When a triclinic Sr2Cr3O8(010) slab [No. 2] (O-terminated, with O and Sr beneath, from the bulk band edges) is calculated with DFT-HSE06, the EA is 3.4 eV.